{"formula": "triclinic Ag3CuSe6Si2", "sg": "No. 1", "case": "under an applied pressure of 1 GPa", "xc": "DFT-HSE06", "theoretical electronic band gap [eV]": 1.61}
{"formula": "tetragonal CuPtZn", "sg": "No. 107", "xc": "SCAN", "theoretical electronic band gap [eV]": 0.00}
{"formula": "Sn2SiGeO8", "sg": "I-4m2", "xc": "DFT (LDA)", "theoretical electronic band gap [eV]": 1.44}
{"formula": "tetragonal Nb4Ta3Zr", "sg": "No. 123", "xc": "HISS", "theoretical electronic band gap [eV]": 0.00}
{"formula": "monoclinic As2Se3", "sg": "No. 12", "case": "[100] axis strained uniaxially by -1.5%", "experiment": "unstrained As2Se3 (amorphous): optical gap 1.8 eV (300 K, optical absorption)", "xc": "HISS", "theoretical electronic band gap [eV]": 1.20}
{"formula": "rhombohedral BaBiO6SbSr", "sg": "No. 146", "xc": "DFT-HSE06", "theoretical electronic band gap [eV]": 3.15}
{"formula": "tetragonal In2Mg2Sr", "sg": "No. 139", "xc": "DFT-HSE06", "theoretical electronic band gap [eV]": 0.00}
{"formula": "monoclinic In4NP3", "sg": "No. 8", "xc": "TASK", "theoretical electronic band gap [eV]": 0.00}
{"formula": "trigonal AgF6SnTl", "sg": "No. 149", "xc": "DFT-r2SCAN", "theoretical electronic band gap [eV]": 3.24}
{"formula": "orthorhombic BaF6Zr", "sg": "No. 67", "case": "(001) in-plane biaxial strain of -1.5%", "xc": "DFT-HSE06", "theoretical electronic band gap [eV]": 8.79}
{"formula": "tetragonal Al5Pt2Rh3", "sg": "No. 123", "xc": "DFT-HSE06", "theoretical electronic band gap [eV]": 0.00}
{"formula": "rhombohedral BeNb3Ta2", "sg": "No. 166", "xc": "DFT-HSE06", "theoretical electronic band gap [eV]": 0.00}
{"formula": "hexagonal Co2Cu3Ti3", "sg": "No. 189", "xc": "r2SCAN+rVV10", "theoretical electronic band gap [eV]": 0.00}
{"formula": "rhombohedral ordered PbSe0.8Te0.2", "sg": "No. 166", "case": "under an applied pressure of 4 GPa", "xc": "DFT-HSE06", "theoretical electronic band gap [eV]": 0.59}
{"formula": "K2CuAuO4", "sg": "Amm2", "case": "on the lattice of Rb2CuAuO4", "xc": "DFT-HSE06", "theoretical electronic band gap [eV]": 2.32}
{"formula": "half-Heusler GePtTi", "sg": "No. 216", "xc": "DFT (LDA)", "theoretical electronic band gap [eV]": 0.90}